Crystal & Space group & Case & Theory & Remark & Nearest-neighbor Sc-Ge distance (charge state 0) [angstrom] & Scandium displacement from the lattice site in the 0 charge state [angstrom] & Nearest-neighbor Sc-Ge distance (charge state -1) [angstrom] & Scandium displacement from the lattice site in the -1 charge state [angstrom] \\
\hline
zinc blende Ge$_{0.5}$Si$_{0.5}$ & F$\bar{4}$3m, no. 216 & scandium replacing silicon & r2SCAN & this charge state isn't settled & 2.57 & 0.59 & 2.54 & 0.26 \\